Simulation summary

Formula	Symmetry	System	Method	Electronic density of states near the Fermi level (within about 0.2 eV) [states/eV per atom]	⟨vF⟩ [10⁵ m/s]
TiHfCN	P4/mmm	+0.8% uniaxial strain along [001]	DFT-LDA	0.307	6.406
CdTe	P63/mmc	-	r2SCAN meta-GGA	0.159	4.469